First-principles data

| compound | space group | experiment | functional | result |
|---|---|---|---|---|
| La2ThBe3Si3 | P63/mmc, no. 194 | - | PBEsol | mean linear thermal expansion coefficient at room temperature (full QHA, PBEsol) 7.9 ×10⁻⁶ K⁻¹; PBEsol percentage of the other modes' thermal expansion cancelled at room temperature by phonons that stiffen on expansion 0.0 %; PBEsol thermal expansion mismatch with 8 × 10⁻⁶/K (average linear coefficient from 300 to 1000 K) 0.6 ×10⁻⁶ K⁻¹ |
| La2Rh3Si5 | Ibam, no. 72 | - | PBEsol | mean linear thermal expansion coefficient at room temperature (full QHA, PBEsol) 8.3 ×10⁻⁶ K⁻¹; PBEsol percentage of the other modes' thermal expansion cancelled at room temperature by phonons that stiffen on expansion 6 % |
| Er2Pd6B | Fm-3m, no. 225 | - | PBEsol | mean linear thermal expansion coefficient at room temperature (full QHA, PBEsol) 11.0 ×10⁻⁶ K⁻¹; PBEsol percentage of the other modes' thermal expansion cancelled at room temperature by phonons that stiffen on expansion 0.0 % |
| Ni3Si7P10 | C2 | - | PBEsol | mean linear thermal expansion coefficient at room temperature (full QHA, PBEsol) 3.4 ×10⁻⁶ K⁻¹; PBEsol percentage of the other modes' thermal expansion cancelled at room temperature by phonons that stiffen on expansion 39 % |
| ScZr5Sn2 | I4/mmm, no. 139 | - | PBEsol | mean linear thermal expansion coefficient at room temperature (full QHA, PBEsol) 9.6 ×10⁻⁶ K⁻¹; PBEsol percentage of the other modes' thermal expansion cancelled at room temperature by phonons that stiffen on expansion 0.0 % |
| LuNiCu4 | F-43m, no. 216 | - | PBEsol | mean linear thermal expansion coefficient at room temperature (full QHA, PBEsol) 18.3 ×10⁻⁶ K⁻¹; PBEsol percentage of the other modes' thermal expansion cancelled at room temperature by phonons that stiffen on expansion 0.0 % |
| Re2H | P-3m1 | - | PBEsol, fully quasi-harmonic | mean linear thermal expansion coefficient at room temperature (full QHA, PBEsol) 5.8 ×10⁻⁶ K⁻¹ |
| YThCTe | R3m, no. 160 | - | PBEsol, fully quasi-harmonic | mean linear thermal expansion coefficient at room temperature (full QHA, PBEsol) 9.3 ×10⁻⁶ K⁻¹ |
| Y3Rh2B14 | P2/m, no. 10 | - | PBEsol | mean linear thermal expansion coefficient at room temperature (full QHA, PBEsol) 7.0 ×10⁻⁶ K⁻¹; PBEsol percentage of the other modes' thermal expansion cancelled at room temperature by phonons that stiffen on expansion 0.0 % |
| Zr2PN | P63/mmc, no. 194 | - | PBEsol, fully quasi-harmonic | mean linear thermal expansion coefficient at room temperature (full QHA, PBEsol) 6.7 ×10⁻⁶ K⁻¹ |
| B4C | Cm, no. 8 | B4C (R-3m): linear thermal expansion coefficient = 4.5 10⁻⁶/K (average) | PBEsol | mean linear thermal expansion coefficient at room temperature (full QHA, PBEsol) 2.2 ×10⁻⁶ K⁻¹; PBEsol percentage of the other modes' thermal expansion cancelled at room temperature by phonons that stiffen on expansion 3 %; thermal pressure coefficient (∂P/∂T)_V over 300–1000 K (PBEsol) 3.31 MPa/K |
| Tm2AlGe2 | P4/mbm, no. 127 | - | PBEsol | mean linear thermal expansion coefficient at room temperature (full QHA, PBEsol) 15.9 ×10⁻⁶ K⁻¹; PBEsol percentage of the other modes' thermal expansion cancelled at room temperature by phonons that stiffen on expansion 0.0 %; mean linear CTE mismatch vs 21 × 10⁻⁶/K at room temperature (PBEsol) 6.4 ×10⁻⁶ K⁻¹ |